According to r2SCAN+rVV10 on r2SCAN geometries, one impact of a neutral 50 eV Ar atom on (2×1)-reconstructed silicon (100) surface with one chlorine atom bonded to each dimer atom (incident along the normal, on a line that passes 0.51 Å from Cl 1.9 Å above the top and 0.27 Å from Si at the top, slab at 0 K, at the moment of the greatest force on the projectile) (remark: not checked against measurements; one trajectory, not a mean) has an E_pot relative to the resting slab plus the isolated projectile of 22.71 eV.